Crystal  Case  Method  Remark  Result
V_O–H complex near the a-Al$_2$O$_3$/a-SiO$_2$ interface  1.7 Å into the a-SiO$_2$ from interface 1  DFT-HSE06  one site in one model  total spin magnetic moment (q = +1) 0.00 μ_B; length of the shortest bond formed by the H atom, with Si, charge state +1 1.453 Å; IAO charge on the hydrogen atom (q = +1) -0.15 e
an As dangling bond (backed by two Ga) with O in place of the As near the interface of Al2O3 on As-terminated GaAs(001)  0.7 Å into the GaAs from interface 1, the upper As-terminated (001) face of GaAs against Al2O3  DFT-HSE06  one site in one model; the defect moves or rebonds away from this site; its depth differs with its charge  total spin magnetic moment (q = +2) 0.00 μ_B; length of the shortest bond formed by the O atom, with As, charge state +2 1.784 Å; IAO charge on the oxygen atom (q = +2) -0.80 e
interstitial In near the interface of amorphous HfO2 on amorphous In3GaZn2O8  6.2 Å into the amorphous In3GaZn2O8 from interface 2, bonded to 6 O at charge +3  DFT-HSE06  one site in one model; the defect moves or rebonds away from this site  total spin magnetic moment (q = +3) 0.00 μ_B; length of the shortest bond formed by the In atom, with O, charge state +3 2.090 Å; IAO charge on the indium atom (q = +3) 1.16 e
interstitial O near the interface of SiO2 on the polar faces of 4H-SiC  7.2 Å into the 4H-SiC from interface 1, the Si face, (0001), of 4H-SiC against SiO2, bonded to 1 C + 2 Si at charge +2, bonded to 4 Si at charge -2  DFT-HSE06  one site in one model; its depth differs with its charge  total spin magnetic moment (q = +1) 1 μ_B; length of the shortest bond formed by the O atom, with C, charge state +1 1.384 Å; IAO charge on the oxygen atom (q = +1) -0.56 e; largest atomic Hirshfeld spin population, on C, charge state +1 0.54 μ_B
O vacancy with 2 N in place of 2 O beside it near the interface of orthorhombic HfO2(100) on amorphous SiO2  within orthorhombic-phase HfO$_2$ at a distance of 0.7 Å from interface 1  DFT-HSE06  one site in one model; involves a charge at which two N have bonded as N2 or its anion; its depth differs with its charge  total spin magnetic moment (q = +6) 0.00 μ_B
Re substitutional at the Sn site of freestanding single-layer 1T-SnS$_2$  -  DFT-HSE06  such sites, shapes and spins missed their lab check  spin magnetic moment per supercell, charge state +2 1 μ_B; minimum Re–S distance for defect charge +2 2.11 Å; Bader net charge on rhenium in charge state +2 1.51 e; spin magnetic moment per supercell, charge state +1 2 μ_B; minimum Re–S distance for defect charge +1 2.28 Å; Bader net charge on rhenium in charge state +1 1.50 e
S_O near the interface of monolayer MoS$_2$ capped with amorphous HfO$_2$  a-HfO$_2$ side, 1.4 Å from interface 2, site with 3 Hf nearest neighbors  HSE06+D3(BJ)  one site in one model  total spin magnetic moment (q = +2) 0.00 μ_B; length of the shortest bond formed by the S atom, with O, charge state +2 1.645 Å; IAO charge on the sulfur atom (q = +2) 0.06 e
Ga at the Si site near the SiO$_2$-on-GaN polar-face interfaces  SiO$_2$/GaN interface #2 (N-polar, (000$\bar{1}$)), 2.0 Å on the amorphous SiO$_2$ side, bonded to 1N+3O  DFT-HSE06  one site in one model  total spin magnetic moment (q = -1) 0.00 μ_B; length of the shortest bond formed by the Ga atom, with O, charge state -1 1.797 Å; IAO charge on the gallium atom (q = -1) 1.10 e
Si dangling bond (backed by two N and one O) with Al in place of the Si near the interface of SiO2 on Si3N4  0.7 Å into the a-Si$_3$N$_4$ from interface 2  DFT-HSE06  one site in one model  total spin magnetic moment (q = -2) 0.00 μ_B; length of the shortest bond formed by the Al atom, with N, charge state -2 1.867 Å; IAO charge on the aluminum atom (q = -2) 0.31 e
As on Ga's site with added H near the interface of Al2O3 on cation-terminated In0.5Ga0.5As(001)  0.6 Å into In$_{0.5}$Ga$_{0.5}$As from interface 1 (cation-terminated top (001) face of In$_{0.5}$Ga$_{0.5}$As, in contact with Al$_2$O$_3$)  DFT-HSE06  one site in one model; the passivant doesn't stay bonded at the defect  total spin magnetic moment (q = +2) 1 μ_B; largest atomic Hirshfeld spin population, on As, charge state +2 0.39 μ_B
near-interface V_Si at SiO$_2$/relaxed Si$_{0.5}$Ge$_{0.5}$(001)  1.8 Å into the Si0.5Ge0.5 from interface 2, at a site bonded to 1 Ge + 1 O + 2 Si  DFT-HSE06  one site in one model  total spin magnetic moment (q = -1) 1 μ_B; minimum cross-vacancy O-Si distance, q = -1 1.69 Å; largest atomic Hirshfeld spin population, on Si, charge state -1 0.28 μ_B
missing Si atom close to the Al$_2$O$_3$/Si(001) heterointerface  Si region, 8.6 Å from its upper (001) boundary with Al$_2$O$_3$ (interface no. 1), 4 Si in the site's first coordination shell  DFT-HSE06  one site in one model  total spin magnetic moment (q = +2) 0.00 μ_B; minimum Si–Si distance across the vacancy (q = +2) 3.19 Å
oxygen vacancy close to the interface between amorphous SiO$_2$ and (010) β-Ga$_2$O$_3$  0.9 Å into the β-Ga$_2$O$_3$ layer from interface 1, site with 3 gallium neighbours  DFT-HSE06  one site in one model  total spin magnetic moment (q = +1) 1 μ_B; minimum Ga–Ga distance across the vacancy (q = +1) 3.34 Å; largest atomic Hirshfeld spin population, on Ga, charge state +1 0.49 μ_B
V_O–N complex near the a-ZrO$_2$/a-SiO$_2$ interface  1.2 Å into the a-ZrO$_2$ from interface 1  DFT-HSE06  one site in one model; the defect moves or rebonds away from this site  total spin magnetic moment (q = +5) 0.00 μ_B; length of the shortest bond formed by the N atom, with O, charge state +5 1.225 Å; IAO charge on the nitrogen atom (q = +5) 0.32 e
substitutional Bi on the Mo site in freestanding 2H-MoSe$_2$ monolayer  -  DFT-HSE06  the spin is unsure; such sites, shapes and spins missed their lab check  spin magnetic moment per supercell, charge state +1 2 μ_B
substitutional Zn on an Al site near the amorphous Al$_2$O$_3$/amorphous InGaZn$_4$O$_7$ interface  a-Al$_2$O$_3$ side, 5.1 Å from interface 2, site with 5 O nearest neighbors  DFT-HSE06  one site in one model  total spin magnetic moment (q = 0) 1 μ_B; length of the shortest bond formed by the Zn atom, with O, charge state 0 1.936 Å; IAO charge on the zinc atom (q = 0) 1.57 e; largest atomic Hirshfeld spin population, on O, charge state 0 0.45 μ_B
Si vacancy near the SiO$_2$/Si$_{0.75}$Ge$_{0.25}$(001) interface (Si$_{0.75}$Ge$_{0.25}$ strained to Si)  2.2 angstroms inside the Si$_{0.75}$Ge$_{0.25}$ from interface 1, at a site with 1 Ge and 3 Si bonds  DFT-HSE06  one site in one model; the carrier is trapped on other atoms nearby; its rebonding leaves an atom further out short of a bond  total spin magnetic moment (q = -1) 1 μ_B; minimum cross-vacancy Si-Ge distance, q = -1 2.48 Å; largest atomic Hirshfeld spin population, on Si, charge state -1 0.25 μ_B
Se replacing a dangling-bond N atom whose three back-bonds go to Ga, near the HfO$_2$/GaN(0001) interface  interface 2 (HfO$_2$ on N-polar GaN(000$\bar{1}$)), 1.2 Å into the GaN  DFT-HSE06  one site in one model  total spin magnetic moment (q = 0) 0.00 μ_B; length of the shortest bond formed by the Se atom, with Ga, charge state 0 2.361 Å; IAO charge on the selenium atom (q = 0) -0.14 e
a Ga dangling bond (backed by three N) with added O near the interface of Si3N4 on the polar faces of GaN  0.6 Å into the GaN from interface 1, the Ga face, (0001), of GaN against Si3N4  DFT-HSE06  one site in one model; the passivant also bonds to other atoms; the defect moves or rebonds away from this site  total spin magnetic moment (q = +1) 0.00 μ_B; length of the shortest bond formed by the O atom, with Si, charge state +1 1.613 Å; IAO charge on the oxygen atom (q = +1) -0.88 e
single O vacancy near where noncrystalline Al$_2$O$_3$ meets the (11$\bar{2}$0) face of ZnO  a-Al$_2$O$_3$ side, 4.2 Å from interface 1, site with 3 Al nearest neighbors  DFT-HSE06  one site in one model  total spin magnetic moment (q = 0) 0.00 μ_B; minimum Al–Al distance across the vacancy (q = 0) 2.65 Å
near-interface Si vacancy with added H at Si$_4$O$_5$N$_2$ on Si(001)  depth in Si = 3.4 Å, relative to interface 1  DFT-HSE06  one site in one model  total spin magnetic moment (q = 0) 1 μ_B; length of the shortest bond formed by the H atom, with Si, charge state 0 1.490 Å; IAO charge on the hydrogen atom (q = 0) -0.10 e; largest atomic Hirshfeld spin population, on Si, charge state 0 0.50 μ_B
one N atom on free-standing monolayer h-BN with a divacancy  at the transition state for passing through  rev-vdW-DF2 on r2SCAN+rVV10 geometries  bonds of the sheet break open; the top is no saddle, but the path's highest minimum; changing places with one of the sheet's atoms may be far easier  M$_{tot}$ (spin) 1 μ_B; size of the largest atomic magnetic moment antiparallel to the main moment, integrated over its PAW sphere 0.38 μ_B; μ$_{max}$ (PAW sphere) 0.52 μ_B
interstitial Ag near the interface of amorphous HfO2 on amorphous InGaZn4O7  3.7 Å into the amorphous InGaZn4O7 from interface 2, bonded to 4 O at charge +5, bonded to 3 O + 3 Zn at charge +1  DFT-HSE06  one site in one model; the defect moves or rebonds away from this site; its depth differs with its charge  total spin magnetic moment (q = +5) 0.00 μ_B; length of the shortest bond formed by the Ag atom, with O, charge state +5 1.940 Å; IAO charge on the silver atom (q = +5) 1.31 e
a regular Si atom (as a self-trapping site) near the interface of HfO2/SiO2 on Si0.75Ge0.25(001) strained to Si  2.4 Å into the amorphous SiO2 from interface 1, the upper (001) face of Si0.75Ge0.25 against SiO2, at a site bonded to 4 O  DFT-HSE06  one site in one model  total spin magnetic moment (q = 0) 0.00 μ_B